Computed values

Calculations on a C atom (bonded to H and 2 C, and to Cu of the surface) of intact adsorbed acetylacetone (enol) on clean (100) surface of copper (coverage 0.99 per nm²) with RPBE ΔSCF on r2SCAN+rVV10 geometries (remark: its lab check passed, but had no case like this) yield a C 1s core-level binding energy relative to EF (calibrated against one experimental peak) of 284.14 eV.
Calculations on a C atom (in C6H18N3O3Zr; bonded to 3 H and N; one of 5 alike) of the adsorbed product of the step O-Zr(NMe2)3* + O3 → O-Zr(NMe2)2(NMeCH2-OOOH)* (earlier: Zr(NMe2)4 binds at O-H and loses NMe2 as HNMe2) on (101) face of alpha-cristobalite SiO₂ carrying 4.9 hydroxyls per square nanometre as single silanols (coverage 0.61 per nm²) with PBEsol ΔSCF on r2SCAN+rVV10 geometries (remark: its lab check passed, but had no case like this; the product may have lower forms) yield a C 1s core ionization energy (relative to the vacuum level of the surface with no adsorbate, calibrated using one experimental peak) of 290.83 eV.
With r2SCAN ΔSCF on r2SCAN+rVV10 geometries, we obtain for a C atom (in C3H9Si; bonded to 3 H and Si; one of 3 alike) of reacted SiMe3Cl (split into C3H9Si (on O) and Cl (on Al)) on Al₂O₃ (amorphous, bare surface) (coverage 0.90 per nm²) (remark: its lab check passed, but had no case like this; one small patch, and a learned potential made the glass; other products may be lower) a C 1s core ionization energy (relative to the vacuum level of the surface with no adsorbate, calibrated using one experimental peak) of 289.63 eV.
Calculations on a C atom (in CH3Al; bonded to 3 H and Al) of the adsorbed product of the step O-H* + O-AlMe2* → (O)2AlMe* + CH4 (earlier: AlMe3 monomer binds at O-H and loses Me as CH4) on a-Ta₂O₅ with OH coverage of 4.7 nm⁻² (coverage 0.79 per nm²) with PBEsol ΔSCF on r2SCAN+rVV10 geometries (remark: its lab check passed, but had no case like this; one small patch, and a learned potential made the glass; the surface is metastable, as it has a lower form; the product may have lower forms) yield a C 1s core ionization energy (relative to the vacuum level of the surface with no adsorbate, calibrated using one experimental peak) of 288.27 eV.